According to MACE-MPA-0 (machine-learned potential), B4PN3 (P-43m) has a Vickers hardness H_V from an empirical formula of 15.52 GPa, an aggregate compressional wave velocity V_P of 10.65 km/s, a polycrystalline transverse sound velocity of 5.697 km/s and a Debye temperature (elastic) of 962.7 K. According to PBE+D3(BJ), tetragonal AuI (No. 138) (+1.5% isotropic strain within the (001) plane) has an energy difference ΔE with respect to the unstrained lattice of 0.914 meV/atom and a half-trace of the in-plane stress tensor (compression negative) of 0.302 GPa. At the r2SCAN+rVV10 level, a sheet of W2S3Se shows an ionisation energy of 5.78 eV. According to PBEsol, Ta2NbSi6 (C222) (+2% biaxial strain in the (001) plane, other dimensions held) has an energy difference ΔE with respect to the unstrained lattice of 15.43 meV/atom and a half-trace of the in-plane stress tensor (compression negative) of 8.348 GPa. According to PBEsol, a sheet of Hf2TiS6 (+0.75% biaxial strain in its plane) has a ⟨d_NN⟩ of 2.472 Å, an out-of-plane distance between the outermost atoms of 2.929 Å, a shortest Ti nearest-neighbour distance of 2.426 Å and a distance from titanium to the furthest atom in its first coordination sphere of 2.448 Å. According to PBE, rhombohedral LaCuNCl (No. 160) (under 6 GPa) has a volume change of -8.023 %. At the PBE+D3(BJ) level, ε-InSe (P-6m2) (+3% biaxial strain in the (0001) plane, other dimensions held) shows a ⟨d_NN⟩ of 2.688 Å, a shortest Se nearest-neighbour distance of 2.688 Å and a distance from selenium to the furthest atom in its first coordination sphere of 2.688 Å. According to PBE, BaCuInH6 (F-43m) has a density of electronic states g(E) within roughly 0.2 eV on either side of the Fermi level of 0.132 states/eV per atom.